We ran r2SCAN+rVV10 on the band of the O-H stretch of hydrogen-bonded OH bonded to Si (one mode per cell) at the reacting site before the step Hf-O-H* + Ti(OMe)4 → Hf-O-Ti(OMe)3* + MeOH (earlier: HfCl4 binds at O-H and loses Cl as HCl, then H2O replaces the grafted group's Cl with OH, releasing HCl (three times)) on α-cristobalite SiO2(101) with 4.9 single silanols per nm² (1.6 nm² cell) (remark: not checked against measurements) and found that its IR intensity per cell from the dynamic dipole normal to the surface is 250 km/mol.